DFT results

theta-Al2O3, nitrogen replacing oxygen (NO), O site in a shell of 3 Al, mean radius 1.83 Å, charge states +2 and +1 with net moments of 1 μB and 0 μB respectively, the +1 state being metastable; HSE06 + one-dimensional multiphonon theory (remark: the repulsion is overstated; such values missed their lab check badly, and real capture can be far faster); direct nonradiative multiphonon hole capture cross section at T = 300 K, initial charge state +1: 6.8e-23 cm²; direct nonradiative multiphonon hole capture cross section at T = 450 K, initial charge state +1: 5.2e-22 cm²; Cp (300 K, direct multiphonon capture, defect charge q = +1 before capture): 3.1e-16 cm³/s; Ea of the hole-capture cross-section σp(T) around 300 K (initial charge state q = +1): 0.14 eV